perovskite SrZrO3 with 1 Sc for Zr and 1 F for O in 8 formula units, lowest arrangement found, stress-free, space group P1, pseudocubic axes a ≤ b ≤ c; PBEsol on r2SCAN+rVV10 geometries (remark: not checked against measurements); average BEC of Sc along a: 4.69 e; bb component of the Born effective charge tensor averaged over Sc sites: 4.76 e; mean scandium Born dynamical charge along c: 3.66 e; average BEC of O along a: -2.80 e; bb component of the Born effective charge tensor averaged over O sites: -2.80 e; mean oxygen Born dynamical charge along c: -2.66 e